Computed values

KUBr6 [Cc] by r2SCAN+rVV10 → electron effective mass 8.80 m0
ZrZnGe [I4/mmm] by r2SCAN → C11 194 GPa, C12 94.0 GPa, C13 62.2 GPa, C33 237 GPa, C44 43.8 GPa, C66 110 GPa
MgFeF4 [Cmmm] by r2SCAN+U shifted to the HSE06 gap → long-wavelength refractive index 1.46, clamped-ion dielectric permittivity ε(∞) 2.14, refractive index at a wavelength of 589 nm 1.47, Δn (long-wavelength limit) 0.018, birefringence Δn at 589 nm 0.019, Abbe value 82
Cs4Co3F10 [P-1] by r2SCAN+U → C44 14.3 GPa, C55 17.3 GPa, C66 13.4 GPa, C14 -0.1 GPa, C15 0.0 GPa, C16 -0.1 GPa
KAgZnBr4 [P21/m] by HSE06 → calculated bandgap energy 3.99 eV
Sr2CuRhO6 [I4/m] by r2SCAN → strontium 4d density of states at the Fermi energy per eV per strontium atom 0.030, copper 3d density of states at the Fermi energy per eV per copper atom 0.33, rhodium 4d density of states at the Fermi energy per eV per rhodium atom 0.70, oxygen 2p density of states at the Fermi energy per eV per oxygen atom 0.15
Sr2IrN [I-42d] by r2SCAN+rVV10 → perceptual lightness L* 72, CIELAB a* -3, b* coordinate in CIELAB colour space 6, chroma (C*ab) 7
Ca2Rh4CuSb3 [P-4m2] by r2SCAN → unscreened Drude ħω_p 3.68 eV, minimum unscreened plasma energy over polarizations 3.42 eV, lowest bulk plasmon energy 14.31 eV, −ε1/ε2 at 633 nm 0.26, opaque-surface solar absorptance α_sol 42 %, visible transmittance T_vis at a film thickness of 10 nm 32 %
SrAg2Se2 [R-3m] by r2SCAN (remark: elastically unstable) → mass per unit volume 6.36 g/cm3
Pt3CuSi5 [C2/c] by r2SCAN → number of electrons in occupied 5d states per Pt atom 8.9, barycentre of the filled part of the Pt 5d band referenced to the Fermi energy -5.01 eV, number of electrons in occupied 3d states per Cu atom 9.7, barycentre of the filled part of the Cu 3d band referenced to the Fermi energy -2.73 eV, number of electrons in occupied 3p states per Si atom 2.7, barycentre of the filled part of the Si 3p band referenced to the Fermi energy -4.54 eV
Ni3IrGa4 [I4/mmm] by r2SCAN → magnetic moment per atom 0.05 μ_B/atom
Sr2PtAs3 [Fmmm] by r2SCAN+rVV10 → Drude plasma frequency 3.08 eV, square root of the mean-square Fermi velocity 5.28 ×10⁵ m/s, ρ0λ product 30.1 ×10⁻¹⁶ Ω m², minimum plasma energy ħω_p 1.43 eV, plasma frequency along the direction where it is highest 4.60 eV, best-axis ρλ 15.3 ×10⁻¹⁶ Ω m²